formula & space group & theory & result \\
\hline
TaTlCl6 & F-43m & r2SCAN+rVV10 & mass density 4.25 g/cm3; formation energy ΔEcp relative to the most competing phases 25 meV per atom; cohesion energy 3.89 eV atom⁻¹ \\
NiBe2S3 & P42/mmc & r²SCAN & mass density 3.22 g/cm3; formation energy ΔEcp relative to the most competing phases 54 meV per atom; cohesion energy 4.44 eV atom⁻¹ \\
TlC4Cl & P1 & r2SCAN+rVV10 & mass density 4.63 g/cm3; formation energy ΔEcp relative to the most competing phases 64 meV per atom; cohesion energy 6.09 eV atom⁻¹ \\
Zn2B2O5 & C2/c & r²SCAN & mass density 3.79 g/cm3; cohesion energy 5.44 eV atom⁻¹ \\
InAu8Y & Pm & GGA-PBE & mass density 15.37 g/cm3; formation energy ΔEcp relative to the most competing phases 17 meV per atom; cohesion energy 3.42 eV atom⁻¹; DOS(EF) 0.31 per eV per atom \\
Ba3CoO5 & I4/mcm & r2SCAN+U & mass density 5.92 g/cm3 \\
Eu3SeF4 & R-3m & GGA-PBE & mass density 6.40 g/cm3; formation energy ΔEcp relative to the most competing phases 21 meV per atom; cohesion energy 4.94 eV atom⁻¹; DOS(EF) 0.10 per eV per atom \\
Yb2Pt2Br & R-3m & r²SCAN & mass density 10.57 g/cm3; formation energy ΔEcp relative to the most competing phases 176 meV per atom; cohesion energy 4.64 eV atom⁻¹; DOS(EF) 0.80 per eV per atom \\